Simulation summary

formula & symmetry & case & functional & result \\
\hline
Ca3ReO6 & P21/c & Nb substituting for Re, 1 in 4 & r²SCAN & density of electronic states g(E) within roughly 0.4 eV on either side of the Fermi level 0.243 states/eV per atom; spin polarization near the Fermi level 72.36 %; net spin magnetization integrated over the cell 2 μ_B; largest single-site spin moment (m_max) 0.395 μ_B \\
MgLaPtGe2 & No. 119 & - & r2SCAN+rVV10 & density of electronic states g(E) within roughly 0.4 eV on either side of the Fermi level 0.244 states/eV per atom \\